Calculated properties

BEEF-vdW run on ordered HfS₁.₅Te₀.₅, two-dimensional (2D) nanosheet (remark: doubtful) finished: electron affinity χ = 5.09 eV
HSE06 run on germanium ditelluride (I-42d, #122), (110) facet, 12.4 Å film finished: electron affinity χ = 4.71 eV
rev-vdW-DF2 run on IrSF (P3m1, #156), two-dimensional (2D) nanosheet, 1 layer (remark: doubtful) finished: electron affinity χ = 3.99 eV
TM run on ordered In₀.₈Al₀.₂N (Cm, #8), (010) facet, 6.9 Å film finished: electron affinity χ = 4.47 eV
r2SCAN run on ferrous pyrophosphate (P2₁/c, #14), (010) facet, 14.7 Å film finished: electron affinity χ = 3.55 eV
r2SCAN run on KNa₂VO₄, (100) thin film, about 14 Å thick (on the ordered crystal's own axes) finished: electron affinity χ = 2.58 eV
HSE06 run on ordered UO₂Br₀.₅Cl₀.₅, two-dimensional (2D) nanosheet finished: electron affinity χ = 5.09 eV
PBEsol run on GaAl₄N₂As₃ (R3m, #160), (11-20) facet, 5.5 Å film (remark: doubtful: the cells may differ in a second way, such as a distortion that only some of them made, so their differences needn't come from the stated change) finished: electron affinity χ = 4.67 eV
r2SCAN+SOC run on HgSb2 (I41/amd), (110) surface, 8.2 Å film finished: electron affinity χ = 3.80 eV
PBEsol run on Ga4NP2As (Cm), (010) surface, 5.6 Å film finished: electron affinity χ = 4.79 eV
HSE06 run on PdCl2, neutral Cl vacancy in a sheet, 36-atom cell finished: electron affinity χ = 5.22 eV
r2SCAN run on HgAsP (P3m1, #156), (11-20) facet, 5.2 Å film finished: electron affinity χ = 3.73 eV